According to DFT (r2SCAN), an O atom (bonded to 1 In, 1 Ga and 2 Zn; 3.03 Å from the defect) at an O vacancy holding one H (charge -1; as H on metal; the missing O was bonded to 2 In and 2 Ga; nearest metals Ga at 2.1 Å, In at 2.4 Å, Ga at 2.4 Å, In at 2.8 Å and In at 3.2 Å) in a-InGaZnO<sub>4</sub> model prepared by cooling at 270 K/ps (remark: not checked against measurements; a learned potential made the glass; it may ionize in a larger cell; metals trap two of the electrons, and in HSE06 such forms are almost never as stable as charge +1; includes a lasting rearrangement of the glass; without the cell's charged background, about 0.2 eV higher per unit of positive charge; with the core hole its sign may differ) has an O 1s binding energy shift without final-state effects, relative to the O average in the defect-free film of -0.41 eV and an O 1s binding energy shift without final-state effects, relative to the same atom in the absence of the defect of -0.35 eV.